DFT results

Within transition-state theory on HSE06-D3(BJ)//r2SCAN+rVV10, the reaction N-H* + Hf(NEtMe)4 → N-Hf(NEtMe)3* + HNEtMe (Hf(NEtMe)4 = tetrakis(ethylmethylamido)hafnium) at a full inhibitor layer of acetic acid (bound by AcOH + NH2* → C2H3O2* + NH3; 4.3 per nm²) on a-Si3N4 with 4.3 NH2/nm² and 4.3 NH/nm² (at a gas pressure of 10 Pa, in a 1.16 nm² simulation cell) (remark: not checked against measurements; crowded by its periodic images; its edge-sharing tetrahedra may be unusually reactive; one patch of a glass that a learned potential made; the slab has a lower form; with estimated vibrations) is found to have a Arrhenius activation energy of the reaction from the adsorbed state (250 °C) of 2.06 eV and a log10 of the rate constant of the reaction from the adsorbed state in s⁻¹ (250 °C) of -10.0.
The reaction O-H* + HfCpCl3 → O-Hf(C5H5)Cl2* + HCl (HfCpCl3 = trichloro(cyclopentadienyl)hafnium) at a full inhibitor layer of (dimethylamino)trimethylsilane (bound by SiMe3(NMe2) + H* → SiC3H9* + C2H7N; 2.5 per nm²), less one molecule per cell, on amorphous HfO2 with 6.7 OH/nm² (at a gas pressure of 10 Pa, in a 1.19 nm² simulation cell) was studied in transition-state theory on HSE06-D3(BJ)//r2SCAN+rVV10 (remark: not checked against measurements; one patch of a glass that a learned potential made; with estimated vibrations), where its Arrhenius activation energy of the reaction from the adsorbed state (250 °C) equals 1.20 eV, its log10 of the rate constant of the reaction from the adsorbed state in s⁻¹ (250 °C) equals 2.5, its log10 of the reverse rate constant in s⁻¹ (250 °C) equals 10.7 and its log10 of the reaction probability per collision (250 °C) equals -2.6.
Within transition-state theory on rev-vdW-DF2//r2SCAN+rVV10, the reaction PH3 → PH2* + H* (with the H going to the surface's O, opening one of the surface's Si-O bonds) on amorphous SiO2 with 4.1 OH/nm² (at a gas pressure of 10 Pa, in a 1.45 nm² simulation cell) (remark: this method missed its lab check on sticking probabilities; one patch of a glass that a learned potential made; the slab has a lower form) is found to have a Arrhenius activation energy of the reaction from the adsorbed state (250 °C) of 2.25 eV, a log10 of the rate constant of the reaction from the adsorbed state in s⁻¹ (250 °C) of -9.9, a log10 of the reverse rate constant in s⁻¹ (250 °C) of 2.5 and a log10 of the forward rate per site in s⁻¹, ignoring the reverse reaction (250 °C) of -16.6.
The reaction O-H* + GaMe3 → O-GaMe2* + CH4 (GaMe3 = trimethylgallium) at a full inhibitor layer of (dimethylamino)trimethylsilane (bound by SiMe3(NMe2) + H* → SiC3H9* + C2H7N; 2.7 per nm²) on amorphous Al2O3 with 7.2 OH per nm² (1.11 nm² cell, gas at 10 Pa) was studied in transition-state theory on rev-vdW-DF2//r2SCAN+rVV10 (remark: not checked against measurements; one patch of a glass that a learned potential made; the slab has a lower form; with estimated vibrations), where its Arrhenius activation energy of the reaction from the adsorbed state (250 °C) equals 0.91 eV, its log10 of the rate constant of the reaction from the adsorbed state in s⁻¹ (250 °C) equals 1.2, its log10 of the reverse rate constant in s⁻¹ (250 °C) equals -5.4, its Arrhenius activation energy of desorption of the gaseous product (250 °C) equals 0.03 eV, its log10 of the rate constant of desorption of the gaseous product in s⁻¹ (250 °C) equals 12.2 and its log10 of the reaction probability per collision (250 °C) equals -10.8.
Within transition-state theory on r2SCAN+rVV10, the reaction Ru(EtCp)(dmpd) → C14H19Ru* + H* (by C-H scission; Ru(EtCp)(dmpd) = (2,4-dimethylpentadienyl)(ethylcyclopentadienyl)ruthenium) at a full inhibitor layer of bis(dimethylamino)dimethylsilane (bound by SiMe2(NMe2)2 → SiC6H17N2* + ½ H2; 1.9 per nm²), less one molecule per cell, on bare (0001) face of ruthenium (at a gas pressure of 10 Pa, in a 1.57 nm² simulation cell) (remark: not checked against measurements; an unconfirmed saddle; with estimated vibrations) is found to have a Arrhenius activation energy of the reaction from the adsorbed state (250 °C) of 0.21 eV, a log10 of the prefactor of the reaction from the adsorbed state in s⁻¹ (250 °C) of 14.0, a log10 of the rate constant of the reaction from the adsorbed state in s⁻¹ (250 °C) of 12.0, a log10 of the reverse rate constant in s⁻¹ (250 °C) of 5.0 and a log10 of the reaction probability per collision (250 °C) of 0.0.
The reaction Hf(OiPr)4 → C12H27HfO4* + H* (by C-H scission; Hf(OiPr)4 = tetraisopropoxohafnium) at a full inhibitor layer of acetic acid (bound by AcOH → C2H3O2* + ½ H2; 7.4 per nm²), less one molecule per cell, on bare (110) face of tungsten (at a gas pressure of 10 Pa, in a 1.48 nm² simulation cell) was studied in transition-state theory on rev-vdW-DF2//r2SCAN+rVV10 (remark: not checked against measurements; with estimated vibrations), where its Arrhenius activation energy of the reaction from the adsorbed state (250 °C) equals 2.42 eV, its log10 of the rate constant of the reaction from the adsorbed state in s⁻¹ (250 °C) equals -13.7, its log10 of the reverse rate constant in s⁻¹ (250 °C) equals 11.0 and its log10 of the reaction probability per collision (250 °C) equals -28.5.
The reaction SiMe3(NMe2) → C5H14NSi* + H* (by C-H scission, on the surface's metal atoms; SiMe3(NMe2) = (dimethylamino)trimethylsilane) on Cu(100), with half a layer of Cl in fourfold hollows (c(2×2)) (at a gas pressure of 10 Pa, in a 1.01 nm² simulation cell) was studied in transition-state theory on optB88-vdW//r2SCAN+rVV10 (remark: r2SCAN+rVV10 missed its lab check on sticking probabilities), where its Arrhenius activation energy of the reaction from the adsorbed state (250 °C) equals 1.42 eV, its log10 of the rate constant of the reaction from the adsorbed state in s⁻¹ (250 °C) equals -2.3, its log10 of the reverse rate constant in s⁻¹ (250 °C) equals 5.4 and its log10 of the reaction probability per collision (250 °C) equals -12.9.